First-principles data

NaWO3 (sodium tungsten oxide) [Im-3, no. 204], (301) face by r2SCAN → surface energy 1.21 J/m2
Heusler MgPd2Sb, (110) face by r2SCAN → work function 4.29 eV
Ba2Co7As24 (barium cobalt arsenide) [R-3, no. 148] by LDA → magnetic moment 0.00 μB/atom
Ca2YNbO6 (calcium yttrium niobium oxide) [P2_1/c, no. 14] by G0W0 from r²SCAN (with r²SCAN's spin-orbit coupling added) → computed least direct gap by G0W0 with spin-orbit coupling 5.65 eV, computed excess of the least direct gap over the band gap by G0W0 with spin-orbit coupling 0.07 eV
LiScHf2S6 (lithium scandium hafnium sulfide) [P-31m, no. 162] by r2SCAN → bulk modulus 36 GPa
InTiS2 (indium titanium sulfide) [R-3m, no. 166], treated as non-magnetic by r2SCAN → density 4.41 g/cm³, cohesive energy 4.43 eV/atom, states at Fermi level 0.533 per eV per atom
Mn3Co4Ge6 (manganese cobalt germanide) [Cmm2, no. 35], (111) face by RPBE → surface energy 1.18 J/m2
Nb5Bi2Te2 (niobium bismuth telluride) [Pmna, no. 53], (010) face by r²SCAN+rVV10 → surface energy 0.27 J/m2